Computed values

When WC-type MoN(112̄0) in P6̄m2, #187 (film thickness 7.1 Å) is calculated with r²SCAN, the density of states within about 0.2 eV of the Fermi level is 0.620 states/eV per atom. We ran B3LYP on the neutral point defect V(S) (site 3 of 3) in AsPS₃ in P2₁/c, #14 (40-atom host supercell) and found that its computed widest gap near the Fermi level is 2.730 eV and its computed gap between filled and empty levels is 2.730 eV. Measurements on NbC (Fm-3m) find a mean surface energy of 2.35 J/m². We ran GGA-PBE on NbC(110) in F4̄3m, #216 (film thickness 10.2 Å) (remark: doubtful: it includes the strain energy of another functional's geometry) and found that its surface energy is 1.96 J/m2. We ran r²SCAN on the neutral point defect Cᵢ in stannite-type Cu₂FeSnSe₄ (32-atom host supercell) and found that its density of states within about 0.4 eV of the Fermi level is 0.211 states/eV per atom, its spin polarisation near the Fermi level is -5.09 % and its largest spin moment on one atom is 3.274 μB. When MgYAg in P31m is calculated with GGA-PBEsol, the density of states within about 0.4 eV of the Fermi level is 0.850 states/eV per atom. When an atomically thin sheet of ordered SnS₁.₅Se₀.₅ in Cm, #8 (2-layer-thick film) is calculated with PET-MAD-S 1.6+D3(BJ) (machine-learned potential), the cleavage energy is 0.31 J/m2. When TiMoS4 in P-6m2 is calculated with r2SCAN+rVV10 (remark: doubtful), the density of states within about 0.4 eV of the Fermi level is 0.170 states/eV per atom. We ran GGA-PBE on K₂Li₂HfTiN₄ in I4̄2m, #121 and found that its bulk modulus is 62 GPa. When Ga₂AlP₂As(112̄0) in P3m1, #156 (film thickness 5.9 Å) is calculated with PBE0@PBE, the computed band gap is 1.65 eV. We ran GGA-PBE on CdZnAl₄O₈ in C2/m, #12 and found that its energy of formation is -2.36 eV/atom. When HgMg₃S₂Se₂ in P3m1, #156 is calculated with r²SCAN, the computed band gap is 1.54 eV. When Cs5AgSe2S in Cm is calculated with PBEsol+D3, the hole mass (harmonic mean over directions) is 1.860 m_e.